| formula | symmetry | system | functional | remark | result |
|---|---|---|---|---|---|
| 4H-silicon carbide | P6₃mc, No. 186 | point defect Taᵢ, 4H, q = +3 | r2SCAN | such values missed their lab check | initial-state C 1s BE shift vs. pristine bulk (one atom, 1.9 Å from defect center) 2.07 eV; initial-state C 1s core-level shift (CLS) in binding energy vs. pristine bulk, mean over 2 atoms 2.2 Å from the defect centre 2.30 eV; initial-state C 1s core-level shift (CLS) in binding energy vs. pristine bulk, mean over 2 atoms 2.3 Å from the defect centre 2.21 eV; initial-state C 1s BE shift vs. pristine bulk (one atom, 2.6 Å from defect center) 1.86 eV; initial-state C 1s BE shift vs. pristine bulk (one atom, 3.6 Å from defect center) 1.19 eV |
| diamond (carbon) | - | O_C–V_C pair, q = +2 | r2SCAN | such values missed their lab check | initial-state C 1s core-level shift (CLS) in binding energy vs. pristine bulk, mean over 3 atoms 2.0 Å from the defect centre 3.30 eV; C 1s BE(defective) − BE(pristine), initial state only, 2-atom mean for the lower-valued of 2 kinds of site at 2.1 Å from the defect centre 1.81 eV; C 1s BE shift vs. defect-free bulk in the initial-state approximation (single atom 2.1 Å from the defect centre, higher-valued of 2 environments at this distance) 1.89 eV; C 1s BE(defective) − BE(pristine), initial state only, 6-atom mean for the lower-valued of 2 kinds of site at 2.6 Å from the defect centre 1.59 eV; initial-state ΔEB(C 1s) w.r.t. perfect crystal (avg. of 2 atoms at r = 2.6 Å from defect center, higher-valued of 2 site types at this r) 1.65 eV; initial-state C 1s core-level shift (CLS) in binding energy vs. pristine bulk, mean over 3 atoms 3.1 Å from the defect centre 1.41 eV |